Calculated properties

breithauptite (NiSb) (P63/mmc) by DFT-PBEsol => in-plane ρλ product 9.563 10⁻¹⁶ Ω m², c-axis resistivity–mean free path product 10.34 10⁻¹⁶ Ω m²